According to r2SCAN-D4//ωB97X-D3(BJ), the gas-phase silylation MoCp(CO)2(NO) + SiH4 → Mo(SiH3)(CO)2(NO) + CpH (remark: not checked against measurements; the saddle lies below the separated products) has an activation enthalpy at 298 K relative to the separated reactants on the singlet surface of 221.1 kJ/mol.
According to CCSD(T)//ωB97X-D3(BJ), the gas-phase reaction HCl + cyclo[OSiH2OSiH2OSiH2] → HOSiH2OSiH2OSiH2Cl (second reactant: a molecular model of a siloxane ring of three Si; surface modeled: silica) (remark: not checked against measurements; part of the path wasn't followed, so the barrier may be higher) has an activation enthalpy at 298 K relative to the separated reactants on the singlet surface of 89.5 kJ/mol.
According to CCSD(T)//PBE0-D3(BJ), the gas-phase reaction SiHMe(OEt)2 → Si(OEt)2 + CH4 (remark: the same calculation in ωB97M-V missed its lab check) has a single-step barrier height in enthalpy at 298 K of 355.1 kJ/mol.
At the PBE0-D3(BJ)//ωB97X-D3(BJ) level, the gas-phase oxidative insertion of Ru(tmm)(CO)2 into Si2H6 to form Ru(SiH3)2(tmm)(CO)2 (tmm: trimethylenemethane) (remark: the same calculation in ωB97M-V missed its lab check on activation energies) shows an activation enthalpy at 298 K relative to the separated reactants on the singlet surface of -29.5 kJ/mol.
At the r2SCAN-D4//PBE0-D3(BJ) level, the gas-phase reaction MoOBr3 + NH3 → MoOBr2(NH2) + HBr (remark: not checked against measurements; the saddle lies below the separated products; the barrier from the reactants' complex may be much higher) shows a single-step enthalpy barrier at 298 K from separated reactants of 48.1 kJ/mol.
At the ωB97M-V//PBE0-D3(BJ) level, the gas-phase reaction SiH4 → SiH2 + H2 (remark: this method missed its lab check; the saddle lies below the separated products) shows a single-step barrier height in enthalpy at 298 K of 233.6 kJ/mol, a Δ‡G (one step, 298 K, 1 bar) of 227 kJ/mol, a Δ‡G (one step, 500 K, 1 bar) of 223 kJ/mol and a Δ‡G (one step, 700 K, 1 bar) of 219 kJ/mol.
According to ωB97M-V//ωB97X-D3(BJ), the gas-phase reaction MoOF4 + SiF(OH)(OSiH3)2 → Mo(OSiF(OSiH3)2)(OH)F4 (second reactant: a molecular model of a silanol beside a fluoride; surface modeled: silica) (remark: not checked against measurements) has an activation enthalpy at 298 K relative to the separated reactants on the singlet surface of 86.9 kJ/mol.
According to r2SCAN-D4//ωB97X-D3(BJ), gas-phase abstraction from IrCl(CO)3 by atomic hydrogen to form Ir(CO)3 and HCl (remark: the same calculation in ωB97M-V missed its lab check on activation energies; the saddle lies below the separated products; strong spin-orbit coupling is left out) has an activation enthalpy ΔH‡ at 298 K for the doublet pathway from isolated reactants of -50.4 kJ/mol.
At the ωB97M-V//PBE0-D3(BJ) level, the gas-phase reaction RhCp(chd) + H2 → RhH(chd) + CpH (chd: 1,3-cyclohexadiene) (remark: not checked against measurements; the saddle lies below the separated products; oxidative addition wasn't searched) shows a single-step enthalpy barrier at 298 K from separated reactants of 176.8 kJ/mol, an activation Gibbs energy ΔG‡ at 298 K and 1 bar for a single step, with separated reactants as the zero of energy of 210 kJ/mol, an activation Gibbs energy ΔG‡ at 500 K and 1 bar for a single step, with separated reactants as the zero of energy of 234 kJ/mol and an activation Gibbs energy ΔG‡ at 700 K and 1 bar for a single step, with separated reactants as the zero of energy of 258 kJ/mol.
According to ωB97M(2)//PBE0-D3(BJ), the gas-phase reaction Mg(OMe)2 + NH3 → Mg(NH2)(OMe) + MeOH (remark: not checked against measurements; the saddle lies below the separated products; the reactants first form a complex; the barrier from the reactants' complex may be much higher) has a single-step enthalpy barrier at 298 K from separated reactants of -33.8 kJ/mol.
According to ωB97M-V//ωB97X-D3(BJ), the gas-phase oxidative addition RhCl(PF3) + H2O → RhH(OH)Cl(PF3) (remark: this method missed its lab check on activation energies) has an activation enthalpy at 298 K relative to the separated reactants on the singlet surface of 34.2 kJ/mol.
According to CCSD(T)//PBE0-D3(BJ), the gas-phase reaction ZnMe(OtBu) → ZnMe(OH) + Me2C=CH2 (remark: not checked against measurements) has a single-step barrier height in enthalpy at 298 K of 257.2 kJ/mol.
According to ωB97M-V//PBE0-D3(BJ), the gas-phase reaction BaCp2 + H2O → BaCp(OH) + CpH (remark: not checked against measurements; the saddle lies below the separated products; the barrier from the reactants' complex may be much higher) has a single-step enthalpy barrier at 298 K from separated reactants of 24.8 kJ/mol, an activation Gibbs energy ΔG‡ at 298 K and 1 bar for a single step, with separated reactants as the zero of energy of 68 kJ/mol, an activation Gibbs energy ΔG‡ at 500 K and 1 bar for a single step, with separated reactants as the zero of energy of 99 kJ/mol and an activation Gibbs energy ΔG‡ at 700 K and 1 bar for a single step, with separated reactants as the zero of energy of 129 kJ/mol.
According to r2SCAN-D4//PBE0-D3(BJ), the gas-phase reaction Ni(EtCp)2 + HF → Ni(EtCp)F + EtCpH (remark: not checked against measurements; the saddle lies below the separated products; the barrier from the reactants' complex may be much higher) has a single-step enthalpy barrier at 298 K from separated reactants of 35.5 kJ/mol.
At the ωB97M-V//ωB97X-D3(BJ) level, VOCl3 + SiH2 → VO(SiH2Cl)Cl2 (insertion, gas phase) (remark: this method missed its lab check on activation energies) shows an activation enthalpy at 298 K relative to the separated reactants on the singlet surface of -24.9 kJ/mol.
According to ωB97M-V//PBE0-D3(BJ), the gas-phase reaction Al(CH3CH(CH2)CH3)2I → Al(CH3CH(CH2)CH3)(CH3)I + CH3CHCH2 (remark: this method missed its lab check on main-group barriers) has an activation enthalpy of an individual reaction step at 298 K of 147.7 kJ/mol.
At the ωB97M-V//ωB97X-D3(BJ) level, the homogeneous gas reaction in which SiCl(CH3)3 and Al(CH3)3 swap ligands to yield Si(CH3)4 and Al(CH3)2Cl (remark: not checked against measurements) shows an activation enthalpy at 298 K relative to the separated reactants on the singlet surface of 88.0 kJ/mol.
At the CCSD(T)//PBE0-D3(BJ) level, the gas-phase reaction Zn(nPr)Cl → ZnHCl + propene (remark: not checked against measurements) shows a single-step barrier height in enthalpy at 298 K of 204.0 kJ/mol.
According to ωB97M-V//ωB97X-D3(BJ), the gas-phase reaction Si(OCH3)3(CH2CH2CH3) + Si(O)(OSiH3)3 → Si(OCH3)3(CH2CH2CH2) + Si(OH)(OSiH3)3 (second reactant: a molecular model of a non-bridging oxygen, which is an Si-O radical; surface modeled: silica) (remark: not checked against measurements) has an activation enthalpy ΔH‡ at 298 K for the doublet pathway from isolated reactants of -29.4 kJ/mol.
According to r2SCAN-D4//ωB97X-D3(BJ), the homogeneous gas reaction in which SiH2Cl2 and Al(CH3)3 swap ligands to yield SiHCl2CH3 and AlH(CH3)2 (remark: not checked against measurements) has an activation enthalpy at 298 K relative to the separated reactants on the singlet surface of 49.0 kJ/mol.
At the ωB97M(2)//PBE0-D3(BJ) level, the gas-phase reaction SiH3(OiPr) → SiH3(OH) + propene (remark: not checked against measurements) shows a single-step barrier height in enthalpy at 298 K of 251.0 kJ/mol.
At the r2SCAN-D4//PBE0-D3(BJ) level, the gas-phase reaction WCl4 + H2 → WHCl3 + HCl (remark: not checked against measurements; oxidative addition wasn't searched) shows a single-step enthalpy barrier at 298 K from separated reactants of 111.6 kJ/mol.
At the r2SCAN-D4//PBE0-D3(BJ) level, the gas-phase reaction cyclo[C(CH3)(SiCl3)CHCHCHCH] → cyclo[C(CH2)CHCHCHCH] + SiHCl3 (remark: the same calculation in ωB97M-V missed its lab check on main-group barriers) shows an activation enthalpy of an individual reaction step at 298 K of 311.0 kJ/mol.
At the optB88-vdW//PBE0-D3(BJ) level, the gas-phase reaction SiH3CH2CHCH2 → CH3CHCH2 + SiH2 (remark: the same calculation in ωB97M-V missed its lab check on main-group barriers) shows an activation enthalpy of an individual reaction step at 298 K of 248.7 kJ/mol.
According to ωB97M-V//PBE0-D3(BJ), the gas-phase reaction SnH3(OEt) → SnH3(OH) + C2H4 (remark: not checked against measurements) has a single-step barrier height in enthalpy at 298 K of 255.5 kJ/mol, a Δ‡G (one step, 298 K, 1 bar) of 252 kJ/mol, a Δ‡G (one step, 500 K, 1 bar) of 250 kJ/mol and a Δ‡G (one step, 700 K, 1 bar) of 247 kJ/mol.
According to PW6B95-D3(BJ)//ωB97X-D3(BJ), the homogeneous gas reaction in which MoF5 and SiH2Cl2 swap ligands to yield MoClF4 and SiH2ClF (remark: not checked against measurements) has an activation enthalpy ΔH‡ at 298 K for the doublet pathway from isolated reactants of 7.0 kJ/mol.
According to CCSD(T)//PBE0-D3(BJ), the gas-phase reaction Ir(allyl)(C2H4)2 + NH3 → Ir(NH2)(C2H4)2 + propene (remark: not checked against measurements; the barrier from the reactants' complex may be much higher) has a single-step enthalpy barrier at 298 K from separated reactants of 116.1 kJ/mol.
According to ωB97M(2)//PBE0-D3(BJ), the gas-phase reaction CrO2Cl2 + H2O → CrO2Cl(OH) + HCl (remark: not checked against measurements; the barrier from the reactants' complex may be much higher) has a single-step enthalpy barrier at 298 K from separated reactants of 72.3 kJ/mol.
According to ωB97M-V//ωB97X-D3(BJ), the gas-phase abstraction Ru(PhEt)(chd) + OH → Ru(cyclo[C(CH2CH2)CHCHCHCHCH])(chd) + H2O (PhEt: ethylbenzene, chd: 1,3-cyclohexadiene) (remark: this method missed its lab check on activation energies) has an activation enthalpy ΔH‡ at 298 K for the doublet pathway from isolated reactants of -8.6 kJ/mol.
At the r2SCAN-D4//ωB97X-D3(BJ) level, the addition RuO4(g) + SiH4(g) → RuO2(SiH3O)(OH)(g) (remark: not checked against measurements) shows an activation enthalpy at 298 K relative to the separated reactants on the singlet surface of 21.2 kJ/mol.
At the PBE0-D3(BJ) level, the gas-phase reaction ZnH(NHtBu) → Zn + tBuNH2 (remark: not checked against measurements) shows a single-step barrier height in enthalpy at 298 K of 250.3 kJ/mol and an entropy change from reactants to transition state at 298 K and 1 bar, one step of 4 J/(mol K).
According to ωB97M-V//ωB97X-D3(BJ), the gas-phase reaction CH3CH2SH + SiF(OSiH3)3 → HF + Si(OSiH3)3(SCH2CH3) (second reactant: a molecular model of a fluoride; surface modeled: silica) (remark: not checked against measurements) has an activation enthalpy at 298 K relative to the separated reactants on the singlet surface of 154.4 kJ/mol.